{"formula": "a-Ga2O3", "case": "reaction Ga-O + HBr → Ga-Br + H-O of one molecule with one Ga-O bond, minimum over the sampled bonds of this type", "xc": "r²SCAN on r²SCAN+rVV10 geometries", "remark": "the same calculation in r2SCAN+rVV10 missed its lab check on reaction energies; a learned potential made the glass; the search is unsure in glasses with a metal; the attacked bond doesn't fully break", "reaction energy ΔE referenced to the isolated molecule and the bare glass, negative if favorable [eV]": -1.22}
{"formula": "zinc blende gallium(III) arsenide", "sg": "F-43m, cubic", "case": "Ti dopant on a Ga site, charge -1, spin 1, about Td symmetry, nucleus: As with 4 Ga at 2.44 to 2.45 Å, 6.21 Å from the atom with the most spin, mean of 12 alike", "xc": "HSE06 hybrid DFT", "remark": "the isotropic part lacks core polarization; in a test radical the isotropic part was over 25% off the all-electron value", "smallest-magnitude principal value of the ⁷⁵As hyperfine tensor [MHz]": 1.65, "intermediate-magnitude principal value of the ⁷⁵As hyperfine tensor [MHz]": 1.70, "⁷⁵As principal hyperfine coupling constant of largest magnitude [MHz]": 2.32}